Simulation summary

monoclinic Y2MgHfO6 in P2_1/c, (111)-oriented surface, O termination above 2 O, O and O, from the bulk band edges
functional: HSE06 hybrid DFT
CBM depth below vacuum: 1.3 eV

orthorhombic ScVO4 in Cmcm, O_i defect, growth conditions most conducive to defect formation
functional: r²SCAN with HSE06 band edges
defect formation energy at the valence band maximum (q = +3): 1.19 eV
defect formation energy at the valence band maximum (q = +2): 0.77 eV
defect formation energy at the valence band maximum (q = +1): 0.96 eV
defect formation energy at the valence band maximum (q = 0): 2.77 eV
defect formation energy at the valence band maximum (q = -1): 5.88 eV
defect formation energy at the valence band maximum (q = -2): 8.62 eV

tetragonal Ca2SnGe2 in P4/mbm, V_Ge⁰ defect, Ge-rich regime
functional: r2SCAN meta-GGA
energy of formation with atoms fixed at their unrelaxed positions: 0.82 eV

6H-SiC in P63mc, P on Si's site, site 2b at 1/3 2/3 0.83
functional: r²SCAN with HSE06 band edges
remark: further charges may be stable
(1+/0) CTL above the VBM: 2.83 eV
(1+/0) CTL below the CBM: 0.08 eV
expt.: SiC (6H, P63mc): defect level below the conduction band = 0.135 eV (for P, donor), defect level below the conduction band = 80 meV (for P, donor, shallowest level)

orthorhombic MgCd2ZnO4 in Imma
functional: r²SCAN with HSE06 band edges
p-type Fermi-level pinning energy relative to the valence band maximum: 0.49 eV
n-type pinning energy below the conduction band minimum: -0.79 eV

monoclinic Sc2Te3 in C2/m, (10-1)-oriented surface, Sc2Te3 termination above Sc2Te3, from the bulk band edges
functional: r²SCAN+rVV10
VBM depth below vacuum: 4.9 eV

orthorhombic Bi3GeS6 in Cmc2_1
functional: r²SCAN+rVV10
E_f: -0.3 eV/atom

orthorhombic InAlN2 in Pna2_1, H_i defect, growth conditions most conducive to defect formation
functional: r²SCAN with HSE06 band edges
defect formation energy at the valence band maximum (q = +1): -0.55 eV
defect formation energy at the valence band maximum (q = 0): 2.20 eV
defect formation energy at the valence band maximum (q = -1): 5.45 eV

defect chalcopyrite ZnGa2Te4, Te_Zn defect
functional: r²SCAN+rVV10 with HSE06 band edges
(2+/1+) CTL above the VBM: 0.07 eV
(2+/1+) CTL below the CBM: 1.73 eV
(1+/0) CTL above the VBM: 0.52 eV
(1+/0) CTL below the CBM: 1.28 eV
(0/1−) CTL above the VBM: 1.20 eV
(0/1−) CTL below the CBM: 0.60 eV

orthorhombic Cu2CdGeTe2Se2 in Fmm2, V_Ge defect
functional: r²SCAN+rVV10 with HSE06 band edges
number of unpaired electrons in the -2 charge state: 2
number of unpaired electrons in the -3 charge state: 1

monoclinic K4B10O15(OH)4 in C2/c, Cl_O defect, Wyckoff position 8f (0.02, 0.21, 0.63), at the chemical potential limit most favorable to the defect
functional: r²SCAN with HSE06 band edges
defect formation energy at the valence band maximum (q = +1): 0.07 eV
defect formation energy at the valence band maximum (q = 0): 5.72 eV
defect formation energy at the valence band maximum (q = -1): 9.67 eV

C7H14N2O4 in P-1, H vacancy, site 2i at -0.01 0.18 0.97
functional: r²SCAN+rVV10 with HSE06 band edges
ZPL position for electron capture by a center of charge 0: 3.58 eV
relaxation energy for electron capture in charge state 0: 1.72 eV
average phonon energy for electron capture in charge state 0: 103 meV
classical ΔEb for nonradiative electron capture at charge 0: 0.50 eV
luminescence band maximum for radiative capture of an electron by the defect with charge 0: 1.86 eV
free-to-bound emission linewidth at 300 K (electron capture in charge state 0): 1.01 eV

tetragonal PrAuSb2 in P4/nmm, (001)-oriented surface, a half-occupied layer of Sb termination above Pr
functional: r²SCAN+rVV10
work function Φ: 4.8 eV

orthorhombic GeS2, As_Ge defect, Wyck. 8a, frac. coords. 0 0 0
functional: r²SCAN+rVV10 with HSE06 band edges
(1+/0) CTL above the VBM: 1.59 eV
(1+/0) CTL below the CBM: 1.93 eV
(0/1−) CTL above the VBM: 1.99 eV
(0/1−) CTL below the CBM: 1.54 eV

Zr5Ag0.5Al0.5Sb3 in P6_3/mcm, random solid solution
functional: r2SCAN meta-GGA
E_f: -0.8 eV/atom

Y3Ga5O12 in Ia-3d, interstitial H, in the growth that favours it most
functional: r²SCAN with HSE06 band edges
formation energy (EF = Eg/2): 0.62 eV